Computed values

Calculations on an N atom (in C4H13N2OTi; bonded to 2 C and Ti; one of 2 alike) of the adsorbed product of the step O-Ti(NMe2)3* + H2O → O-Ti(NMe2)2(OH)* + HNMe2 (earlier: Ti(NMe2)4 binds at O-H and loses NMe2 as HNMe2) on (0001) face of hexagonal-phase La2O3 after hydroxylation, with OH at an areal density of 10.0 nm⁻² (coverage 0.83 × 10¹⁴ cm⁻²) with PBEsol ΔSCF on r²SCAN+rVV10 geometries (remark: its lab check passed, but had no case like this; one of several forms of this termination; the surface is metastable, as it has a lower form; the product may have lower forms; a little less sure, as it converged slowly) yield a BE(N 1s) relative to E_vac of the surface prior to adsorption (single-line experimental calibration) of 401.41 eV. With PBEsol ΔSCF on r²SCAN+rVV10 geometries, we obtain for an N atom (in C12H30N3Ti; bonded to 2 C and Ti; one of 3 alike) of the adsorbed product of the step O-H* + Ti(NEt2)4 → O-Ti(NEt2)3* + HNEt2 on hydroxylated (001) face of anatase-phase TiO2 bearing 4.7 terminal OH groups per square nanometer (coverage 0.78 × 10¹⁴ cm⁻²) (remark: its lab check passed, but had no case like this; the real surface's full reconstruction is left out; the product may have lower forms) a BE(N 1s) relative to E_vac of the surface prior to adsorption (single-line experimental calibration) of 402.82 eV. With PBEsol ΔSCF on r²SCAN+rVV10 geometries, we obtain for an N atom (bonded to 2 C and Si; N-C 1.46 to 1.47 Å, N-Si 1.72 Å) of intact adsorbed SiH2(NEt2)2 on H/Ru(0001) (1 ML, fcc hollow) (coverage 0.63 × 10¹⁴ cm⁻²) (remark: its lab check passed, but had no case like this; at best metastable, as a reacted form is lower) a BE(N 1s) relative to the Fermi edge with single-line experimental calibration of 398.19 eV. Calculations on an N atom (in C12H29N3Ta; bonded to 2 C and Ta; N-C 1.47 to 1.48 Å, N-Ta 2.03 Å) of the adsorbed product of the step O-H* + Ta(NtBu)(NEt2)3 → O-Ta(NtBu)(NEt2)2* + HNEt2 on hydroxylated monoclinic ZrO2(-111), with 4.5 bridging OH per nm² (coverage 0.75 per nm²) with r²SCAN ΔSCF on r²SCAN+rVV10 geometries (remark: its lab check passed, but had no case like this; the product may have lower forms) yield a BE(N 1s) relative to E_vac of the surface prior to adsorption (single-line experimental calibration) of 402.61 eV. With HSE06 ΔSCF on r²SCAN+rVV10 geometries, we obtain for a surface N atom (bonded to H and 3 Ga; level with the adsorbate-free surface's top heavy atom) beside the adsorbed product of the step H2 → H* + H* (H2 dissociates at a bond to H) on bare (10-10) face of GaN (coverage 1.01 × 10¹⁴ cm⁻²) (remark: its lab check passed, but had no case like this; the product may have lower forms) a BE(N 1s) relative to E_vac of the surface prior to adsorption (single-line experimental calibration) of 402.66 eV and a N 1s BE shift from the substrate signal of 0.87 eV. With PBEsol ΔSCF on r²SCAN+rVV10 geometries, we obtain for an N atom (bonded to N and C, and to Si of the surface) of intact adsorbed benzotriazole on clean Si-Co-Si trilayer-terminated CoSi2(111) (coverage 0.91 × 10¹⁴ cm⁻²) (remark: its lab check passed, but had no case like this) a BE(N 1s) relative to the Fermi edge with single-line experimental calibration of 400.13 eV. With HSE06 ΔSCF on r²SCAN+rVV10 geometries, we obtain for a surface N atom (bonded to 2 H and Hf, and to Hf of the adsorbate; donating an H bond to O; 0.6 Å above the adsorbate-free surface's top heavy atom) beside reacted Hf(NMe2)4 (turned into C8H25HfN4 (with H from the slab, on N and O)) on monoclinic HfO2(001) after amination, with bridge-bonded NH2 at 3.8 nm⁻² and bridge-bonded OH at 3.8 nm⁻² (coverage 0.95 × 10¹⁴ cm⁻²) (remark: its lab check passed, but had no case like this; the surface is metastable, as it has a lower form; other products may be lower) a BE(N 1s) relative to E_vac of the surface prior to adsorption (single-line experimental calibration) of 402.17 eV. With PBEsol ΔSCF on r²SCAN+rVV10 geometries, we obtain for an N atom (in C11H24HfN3, which has no bond to the surface; bonded to 2 C and Hf; one of 2 alike) of reacted HfCp(NMe2)3 (turned into C11H24HfN3 (with H from the slab, with no bond to the surface)) on TiN(111) with a mixed O/OH termination (O:OH = 2:1) filling all sites of the next N layer (coverage 0.62 × 10¹⁴ cm⁻²) (remark: its lab check passed, but had no case like this; an idealized termination; other products may be lower; the hole is probably overscreened in this small cell; a charge-transfer final state, so the main line may lie higher) a BE(N 1s) relative to the Fermi edge with single-line experimental calibration of 399.78 eV and a N 1s BE shift from the substrate signal of 2.34 eV. With HSE06 ΔSCF on r²SCAN+rVV10 geometries, we obtain for an N atom (in C2H6N; bonded to 2 C, and to Ge of the surface) of reacted Ta(NMe2)5 (split into C8H24N4Ta (on Ge) and C2H6N (on Ge)) on bare Ge(100), with buckled dimers (p(2×2)) (coverage 0.78 per nm²) (remark: its lab check passed, but had no case like this; other products may be lower) a BE(N 1s) relative to E_vac of the surface prior to adsorption (single-line experimental calibration) of 402.48 eV. Calculations on a surface N atom (bonded to 2 H, and to O of the adsorbate; donating an H bond to N; 0.3 Å above the adsorbate-free surface's top heavy atom) beside reacted O2 (split into O (on Si) and H2NO (with NH2 from the slab, with no bond to the surface)) on Si3N4(10-10) (β phase, NH2: 4.5 nm⁻², NH: 4.5 nm⁻²) (coverage 0.76 × 10¹⁴ cm⁻²) with PBEsol ΔSCF on r²SCAN+rVV10 geometries (remark: its lab check passed, but had no case like this; other products may be lower; less sure, as electrons probably drifted into a level that the hole pulls down) yield a BE(N 1s) relative to E_vac of the surface prior to adsorption (single-line experimental calibration) of 405.33 eV and a N 1s BE shift from the substrate signal of 3.85 eV. Calculations on an N atom (bonded to 2 C and Zr, and to Si of the surface) of intact adsorbed Zr(NMe2)4 on α-cristobalite SiO2(101) at a surface fluorine coverage of 4.9 nm⁻² (coverage 0.61 × 10¹⁴ cm⁻²) with PBEsol ΔSCF on r²SCAN+rVV10 geometries (remark: its lab check passed, but had no case like this; at best metastable, as a reacted form is lower) yield a BE(N 1s) relative to E_vac of the surface prior to adsorption (single-line experimental calibration) of 405.32 eV. With r²SCAN ΔSCF on r²SCAN+rVV10 geometries, we obtain for an N atom (in C8H20N2Si; bonded to 2 C and Si) of reacted SiH2(NEt2)2 (split into C8H21N2Si (on Mo) and H (on Mo)) on adsorbate-free Mo (110) facet (coverage 0.65 × 10¹⁴ cm⁻²) (remark: its lab check passed, but had no case like this; other products may be lower) a BE(N 1s) relative to the Fermi edge with single-line experimental calibration of 398.16 eV. Calculations on a surface N atom (bonded to 2 H and Al, and to W of the adsorbate; donating an H bond to N; 0.2 Å above the adsorbate-free surface's top heavy atom) beside reacted WF6 (split into F5H2NW (with NH2 from the slab, on N) and F (on Al)) on AlN(10-10), with one NH2 on each top Al and one H on each top N (coverage 1.08 per nm²) with PBEsol ΔSCF on r²SCAN+rVV10 geometries (remark: its lab check passed, but had no case like this; other products may be lower) yield a BE(N 1s) relative to E_vac of the surface prior to adsorption (single-line experimental calibration) of 402.53 eV and a N 1s BE shift from the substrate signal of 1.59 eV. Calculations on an N atom (in C6H18HfN3; bonded to 2 C and Hf, and to Ga of the surface; one of 2 alike) of the adsorbed product of the step Hf(NMe2)4 → Hf(NMe2)3* + NMe2* on bare β-Ga2O3(010) (coverage 0.73 per nm²) with PBEsol ΔSCF on r²SCAN+rVV10 geometries (remark: its lab check passed, but had no case like this; the surface is metastable, as it has a lower form; the product may have lower forms) yield a BE(N 1s) relative to E_vac of the surface prior to adsorption (single-line experimental calibration) of 404.80 eV.